Simulation summary

crystal; symmetry; theory; remark; result
Cs6RbKAu4P4; Cm; PET-OMAD-S (machine-learned potential); -; ΔE_f -0.45 eV atom⁻¹
molybdenum trichloride; Pm-3m; GGA-PBEsol; doubtful: two programs disagree under PBEsol; "589 nm reflectivity 34.53 %; refractive index at 589 nm 0.321; extinction coefficient at 589 nm 0.465; extinction coefficient at 193 nm 0.911"